Simulation summary

| Compound | Symmetry | Method | Total magnetic moment per atom [μB per atom] |
|---|---|---|---|
| PrCd2 | P6/mmm | DFT-LDA | 1.0 |